Cl4Sn in P2_1/c by hybrid DFT (HSE06) -> calculated smallest valence-to-conduction band separation at the same k-point 4.67 eV, calculated Eg (with SOC) 4.65 eV, calculated lowest direct energy gap with spin–orbit effects 4.65 eV